Simulation summary

TaNb2C2 in Immm, (103) surface, slab: large; RPBE; RPBE-calculated adsorption energy E_ads for OH -1.022 eV
Pd5Al6 in P-3m1; r²SCAN; net magnetization 0.00 μB per atom
KSCN in Pnma; HSE06; calculated smallest direct band-gap energy Eg,dir 5.37 eV
monoclinic SiTeS in P2_1/c; r²SCAN+rVV10; calculated Eg 2.15 eV
cubic Ti6Ni7Al16 intermetallic in Fm-3m, (111) face, no spin; r²SCAN; surface formation energy 1.87 J m⁻²
monoclinic Mg2Zr3O8 (magnesium zirconium oxide) in C2/m; HSE06; calculated Eg 5.45 eV
monoclinic Mg2CdSe3 (magnesium cadmium selenide) in C2/c; r²SCAN+rVV10; hydrogenic acceptor binding energy 20.2 meV; hydrogenic acceptor radius 15.9 Å; effective static dielectric constant seen by a point charge 21.4
cubic double perovskite Sr2CrMoO6; r²SCAN; average volume per atom 11.9 Å³ per atom
MgSiO3 in Pbcn; DD-RSH-CAM; calculated Eg 9.12 eV [experiment: MgSiO3 (enstatite, Pbca): band gap 8.8 eV (300 K, normal-incidence specular reflectance)]
Sr2Sc2O5 in C2/m; r²SCAN; electronic part of the relative permittivity at the r²SCAN level 3.73
A15 Nb3Pt in Pm-3n, (110) face; r²SCAN; surface formation energy 2.73 J m⁻²
rhombohedral Zr2Be17 intermetallic in R-3m, (01-11) face; r²SCAN+rVV10; surface formation energy 2.88 J m⁻²